- CuYP (P-6m2), (11-20) surface, slab thickness = 7.8 Å: LDA vacuum work function 4.08 eV
- AuZr2C (Cmcm), (100) surface, slab thickness = 6.5 Å: r2SCAN vacuum work function 3.43 eV
- NbTi8 (I4/mmm), (110) surface, slab thickness = 12.3 Å: PBEsol vacuum work function 4.27 eV
- AlAg4La5 (P4/mmm), (101) surface, slab thickness = 11.0 Å: r2SCAN+SOC vacuum work function 3.05 eV
- Pt3FeV2, (010) slab, ~11 Å thick ({110} of the parent tetragonal lattice), outermost Pt replaced by Co: PBEsol (remark: doubtful) vacuum work function 4.30 eV
- PdRhLaP2 (P4/nmm), (100) surface, slab thickness = 4.2 Å: r2SCAN+SOC vacuum work function 3.90 eV
- SnAuSc (P6_3mc), (10-10) surface, slab thickness = 11.8 Å: AM05 vacuum work function 4.33 eV
- Mo4W5Ta (P4/mmm), (110) surface, slab thickness = 6.7 Å: BEEF-vdW vacuum work function 4.95 eV
- ZrSc2N3, (001) slab, slab thickness ca. 10 Å, Miller indices {110} in the underlying cubic lattice, In substitution at the outermost Sc positions: TM vacuum work function 4.48 eV
- InSn2Se4 (I-42d), (110) surface, 3.5 Å film: r2SCAN (remark: doubtful) vacuum work function 5.14 eV
- VMoSi, (10-10) film, about 12 Å thick (on the ordered crystal's own axes), with Hf for the outermost V: HSE12 vacuum work function 4.61 eV
- CaYCu2Ge2 (P-3m1), (11-20) surface, 4.2 Å film: HISS vacuum work function 3.24 eV
- SnNi5As2, (001) slab, ≈11-Å-thick layer with the outermost As substituted by Bi, indices in the ordered crystal's lattice basis: AM05 vacuum work function 3.94 eV
- Sc2Y3, (001) slab, thickness ≈ 8 Å, indexed as {11-21} in the underlying hexagonal cell: LDA vacuum work function 3.30 eV
- SbGaSe2Te, selenium-site arsenic (As_Se) (2-fold site) in a sheet, substituted fraction x = 1/8: PBEsol (remark: doubtful: the cells may differ in a second way, such as a distortion that only some of them made, so their differences needn't come from the stated change) vacuum work function 5.41 eV
- AlZnCu4 (C2/m), (010) surface, slab thickness = 5.2 Å: r2SCAN+D3(BJ) vacuum work function 4.35 eV
- Sn, (110) film, about 8 Å thick, with Bi for the outermost Sn: BLYP vacuum work function 3.70 eV
- PdGdSb, (10-10) slab, approximately 8 Å thick, with Au on the outermost Pd sites: PBEsol vacuum work function 4.65 eV
- Hf4ZrC5 (I4/m), (110) surface, 15.5 Å film: HSE06 vacuum work function 3.92 eV
- Al5Cu (Pmmm), (110) surface, slab thickness = 11.2 Å: PBEsol vacuum work function 4.23 eV
- TaSn2TiS8 (P2/m), two-dimensional structure, 2-layer: r2SCAN+D3(BJ)-ATM (remark: doubtful) vacuum work function 5.81 eV
- Co2ZrP2, (100) slab, ≈7-Å-thick layer with the outermost Co substituted by Cu, indices in the ordered crystal's lattice basis: PBEsol vacuum work function 4.61 eV
- Mo4V5 (I4/mmm), (110) surface, slab thickness = 19.3 Å: optPBE-vdW vacuum work function 4.81 eV
- Ag3Cu (P-6m2), (11-20) surface, 5.6 Å film: HSE06 vacuum work function 4.06 eV
- InCuLa (P-62m), (10-10) surface, slab thickness = 6.4 Å: HSE06 vacuum work function 2.64 eV
- CoIr2Mo (I4/mmm), (100) surface, slab thickness = 3.8 Å: r2SCAN+rVV10 vacuum work function 5.17 eV
- Hf5C4N (C2/m), (100) surface, 14.1 Å film: HSE06 vacuum work function 4.10 eV
- CuAuPd4 (P4/mmm), (110) surface, slab thickness = 11.7 Å: HSE06 vacuum work function 5.11 eV
- AgCaGe2, (010) slab, ≈8-Å-thick layer with the outermost Ag substituted by Cu, indices in the ordered crystal's lattice basis: HSE06 vacuum work function 4.03 eV
- Ti2La3N6 (I4/mmm), (101) surface, slab thickness = 3.9 Å: HSE06 vacuum work function 4.37 eV
- Ga2Cu3Y (P6_3/mmc), (10-10) surface, slab thickness = 10.6 Å: HSE06 vacuum work function 4.22 eV
- Sn2MnO2Cl2, chlorine-site tellurium (Te_Cl) in a sheet, substituted fraction x = 1/10: PBEsol (remark: not the ground state; doubtful) vacuum work function 4.48 eV